{"compound": "RbLiBr2", "space_group": "Immm", "system": "+1.5% uniaxial strain along [100]", "method": "HSE06+BSE", "refractive index at 589 nm including excitonic effects": 1.815}
{"compound": "YRhTe", "space_group": "#216", "system": "lattice fixed to that of ScRhTe", "method": "B3LYP", "computed smallest direct gap [eV]": 1.958}
{"compound": "Ga2SbSe", "space_group": "#166", "method": "r2SCAN", "DOS within ~0.2 eV of E_F [states/eV per atom]": 0.329, "mean Fermi speed [10⁵ m/s]": 10.21}
{"compound": "AgSnSb", "space_group": "#216", "system": "+2.25% axial strain in the [001] direction", "method": "LDA", "average volume per atom [Å^3/atom]": 25.2}
{"compound": "ordered Mg0.5Zn1.5Ag", "space_group": "#191", "method": "PET-OMAD-S (machine-learned potential)", "remark": "without LO-TO splitting", "ω_max(Γ) [cm^-1]": 270}
{"compound": "PtAu", "space_group": "Pmma", "method": "LDA", "average volume per atom [Å^3/atom]": 15.8}
{"compound": "příbramite (CuSbSe2)", "method": "PBEsol", "lowest zone-centre optic mode frequency (negative when imaginary) [cm^-1]": 21.70}
{"compound": "Nb5VAl2", "space_group": "#139", "method": "HSE06", "polycrystalline longitudinal sound velocity [km/s]": 5.680, "transverse elastic wave velocity in the polycrystal [km/s]": 2.574, "Debye characteristic temperature from elastic data [K]": 337.9}
{"compound": "RuRh3Ga4", "space_group": "P4/mmm", "method": "r2SCAN", "DOS within ~0.2 eV of E_F [states/eV per atom]": 0.243}
{"compound": "YPdP", "space_group": "F-43m", "method": "LDA", "hole effective mass (harmonic mean over directions) [m0]": 0.165, "polycrystalline shear modulus in the Voigt-Reuss-Hill approximation [GPa]": 40.03, "Young's modulus (Voigt–Reuss–Hill average) [GPa]": 108.8, "elastic tensor component C11 [GPa]": 172.1, "elastic tensor component C12 [GPa]": 106.3}
{"compound": "ZrTiZn4", "space_group": "Pmmm", "method": "SevenNet-l3i5 (machine-learned potential)", "bulk elastic modulus [GPa]": 118}
{"compound": "In3GaN2As2", "space_group": "Cm", "method": "revM11", "computed bandgap [eV]": 4.22}
{"compound": "HgAlSCl", "space_group": "#156", "method": "vdW-DF3-opt2", "remark": "without LO-TO splitting", "ω_max(Γ) [cm^-1]": 577}
{"compound": "ScPd2Ag", "space_group": "#123", "method": "r2SCAN", "remark": "without LO-TO splitting", "ω_max(Γ) [cm^-1]": 211}
{"compound": "Ba2GeO4", "space_group": "#139", "method": "HSE06+BSE", "binding energy E_bind of the lowest momentum-direct exciton [eV]": 0.555, "lowest bright exciton energy [eV]": 4.047, "refractive index at 589 nm including excitonic effects": 2.118, "expt.": "Ba2GeO4 (orthorhombic, Pnma): refractive index 1.87 (at 589 nm, greatest principal value)"}
{"compound": "FeCu2Ga4", "space_group": "#139", "method": "HSE06", "bulk elastic modulus [GPa]": 116}
{"compound": "Ta8NiSi3", "space_group": "#89", "method": "HSE06", "DOS within ~0.4 eV of E_F [states/eV per atom]": 0.485, "polycrystalline shear modulus in the Voigt-Reuss-Hill approximation [GPa]": 141.7, "Young's modulus (Voigt–Reuss–Hill average) [GPa]": 353.3, "elastic tensor component C11 [GPa]": 398.0, "elastic tensor component C12 [GPa]": 159.7, "elastic tensor component C13 [GPa]": 142.4}
{"compound": "EuLa2O4I", "space_group": "#123", "method": "r2SCAN", "formation energy [eV per atom]": -3.29}
{"compound": "ZrSnO4", "space_group": "#65", "system": "1/1 superlattice", "method": "r2SCAN", "crystallographic density D_x [g/cc]": 6.056, "nearest-neighbor distance averaged over all atoms [Å]": 2.074, "unit cell dimension a [Å]": 6.799, "lattice constant b [Å]": 6.866, "cell parameter along the c axis [Å]": 3.218, "average distance between Sn and its 6 nearest neighbours [Å]": 2.076}
{"compound": "Cd2V2O7", "space_group": "C2/m", "method": "evGW0@r2SCAN", "computed bandgap [eV]": 4.88}
{"compound": "AsS2", "space_group": "#5", "method": "PET-OMat-S+D3(BJ) (machine-learned potential)", "lowest zone-centre optic mode frequency (negative when imaginary) [cm^-1]": 31.68}
{"compound": "AlScIn2N4", "space_group": "R-3m", "method": "PBEsol", "hole effective mass (harmonic mean over directions) [m0]": 0.570, "polycrystalline shear modulus in the Voigt-Reuss-Hill approximation [GPa]": 116.8, "Young's modulus (Voigt–Reuss–Hill average) [GPa]": 294.2, "elastic tensor component C11 [GPa]": 380.4, "elastic tensor component C12 [GPa]": 132.5}
{"compound": "Y2B3C", "space_group": "#44", "method": "r2SCAN+SOC", "remark": "doubtful: it includes the strain energy of another functional's geometry", "formation energy [eV per atom]": -0.54}
{"compound": "Hg6S4SeTe", "space_group": "#156", "method": "PET-OMat-S (machine-learned potential)", "average volume per atom [Å^3/atom]": 29.2}